Computed values

According to PET-MAD-S 1.6+D3(BJ) (machine-learned potential), a neutral nitrogen vacancy (site 6 of 6) in trigonal In2AlN3 (P3m1, No. 156) (48-atom cell, from the pure elements) has an E_form of 3.3 eV.
According to PET-OMat-S (machine-learned potential), monoclinic Pb2Si3Ge5 (C2, No. 5) has a bulk modulus B of 54 GPa.
At the HSE06@PBE level, a sheet of MoSeS shows a calculated band gap of 2.0 eV.
According to HSE06 hybrid DFT, a neutral Li vacancy (2-fold site) in Li3N (P6/mmm) (32-atom cell) has a calculated largest gap near EF of 0.773 eV, a calculated gap between the highest occupied and lowest unoccupied levels of 0.572 eV and a largest single-site spin moment (m_max) of 0.360 μB. In the lab, undoped Li3N (P6/mmm) shows a band gap of 2.2 eV (300 K).